the gas-phase abstraction PtCl2(CO)2 + CH3 → PtCl(CO)2 + CH3Cl
functional: PBE0-D3(BJ)//ωB97X-D3(BJ)
remark: the same calculation in ωB97M-V missed its lab check on activation energies; strong spin-orbit coupling is left out
enthalpic barrier at 298 K from infinitely separated reactants along the doublet reaction path: 44.0 kJ mol⁻¹

B impurity at the Σ5 (310)[001] symmetric tilt grain boundary in face-centered cubic Cu, areal solute density 1/0.81 nm⁻²
functional: r2SCAN
remark: not checked against measurements
surface segregation energy from an interstitial site in bulk Cu, solute at its most stable site on either fracture surface (negative if bound): -1.10 eV

initially bare monoclinic HfO2(-111), after replacing 3.1 O per nm² by 2 Br each, removal of one surface atom as HfBr4(g), 1.31 nm² cell
functional: RPBE//r2SCAN+rVV10
remark: not checked against measurements; an upper bound
lowest removal energy found among the sites, with any ligands supplied by the surface: 1.58 eV

atomic H adsorbed on Mo(110) precovered with 8.9 Cl per nm², 1.12 nm² cell
functional: rev-vdW-DF2
remark: this method missed its lab check on clean surfaces; the layer rearranges into a higher form than its reference, and a lower one may exist
ΔE_form, H2(g) reference: -0.20 eV
coverage-induced change in adsorption energy from the clean surface (positive if weaker): 0.50 eV

gas-phase abstraction Ru(cymene)(chd) + H → Ru(cyclo[C(C(CH3)2)CHCHC(CH3)CHCH])(chd) + H2, chd: 1,3-cyclohexadiene, cymene: p-cymene
functional: PW6B95-D3(BJ)//ωB97X-D3(BJ)
remark: the same calculation in ωB97M-V missed its lab check on transition metals' reaction enthalpies
ΔHr(T = 298 K): -76.0 kJ mol⁻¹

Zn and Ti co-doped wurtzite AlN (8.33% and 8.33% of cation sites, respectively), (0001) film, equibiaxial strain +2%, one SQS realization (Al40Zn4Ti4N48), single polarization domain
functional: PBEsol
remark: the same calculation in r2SCAN+rVV10 missed its lab check
substrate-clamped piezoelectric constant d33,f in the out-of-plane direction: 9.70 pm/V

melt-quenched amorphous InGaZnO4 (quench rate 3 K/ps), O atom (bonded to 1 In and 2 Ga; 3.63 Å from the defect) at interstitial H (charge -1; as H on metal; nearest metals Zn at 1.6 Å, Zn at 1.8 Å, Ga at 2.8 Å, Ga at 3.0 Å and In at 3.1 Å)
functional: r2SCAN
remark: not checked against measurements; a learned potential made the glass; usually not the lowest form at this charge; without the cell's charged background, about 0.2 eV higher per unit of positive charge; with the core hole its sign may differ
initial-state oxygen 1s core-electron binding energy minus its mean value in the film without defects: 0.12 eV
initial-state O 1s core-level binding energy shift relative to the same atom in the defect-free structure: -0.14 eV

CHCH(O)CHC(ads) → CCHCH(C)O(ads) + H(ads) on the Ru(0001) surface
functional: harmonic transition-state theory on rev-vdW-DF2
remark: this method missed its lab check on barriers
200 °C forward rate constant, log10(k/s⁻¹): 10.5
300 °C forward rate constant, log10(k/s⁻¹): 11.0
400 °C forward rate constant, log10(k/s⁻¹): 11.4
log10 of the backward rate constant in site⁻¹ s⁻¹ at 300 °C and unit coverages: 7.9

SiF4 on non-crystalline Si3N4 with surface densities of 4.3 NH2 and 4.3 NH per nm², coverage 0.86 per nm², reacted: split into SiF3 (on N) and F (on Si), 1 Si-F bond opened
functional: rev-vdW-DF2//r2SCAN+rVV10
remark: not checked against measurements; one small patch, and a learned potential made the glass; the surface is metastable, as it has a lower form; other products may be lower
energy of reactive adsorption from the gas phase, negative for exothermic adsorption: -1.11 eV

conversion of adsorbed MoO(NH3)Cl4 to adsorbed MoO(HCl)(NH2)Cl3 on Mo/N-terminated β-Mo2N(001)
functional: r2SCAN+rVV10//rev-vdW-DF2
remark: the same calculation in rev-vdW-DF2 missed its lab check; the top lies below the separated reactants or products
barrier height from the adsorbed reactant to the transition state: 1.68 eV

Pt2Al3 [P-3m1], randomly placed Pt vacancies, 6.0 per 100 lattice sites, or 15% of the Pt sites, atoms at rest, averaged over directions
functional: LDA + Kubo-Greenwood on PBEsol geometries
remark: not checked against measurements; over 15% unsure, as the sampled cells differ; spin-orbit coupling, which is left out, would probably raise it
electrical resistivity in the T → 0 limit: 57.6 uOhm cm
ratio of residual resistivity ρ0 to defect content: 9.6 μΩ cm per % of sites

uncovered (111) face of iridium, surface Ir atom (bonded to 9 Ir, and to Cl and W of the adsorbate; 0.2 Å above the adsorbate-free surface's top heavy atom; one of 2 alike) beside reacted WCl6 (split into Cl5W (on Ir) and Cl (on Ir)), surface concentration Γ = 0.98 nm⁻²
functional: PBEsol ΔSCF on r2SCAN+rVV10 geometries
remark: its lab check passed, but had no case like this; other products may be lower
Ir 4f7/2 binding energy (referenced to the Fermi level, calibrated to one measured line): 60.61 eV
Ir 4f7/2 relative binding energy (substrate line set to zero): -0.19 eV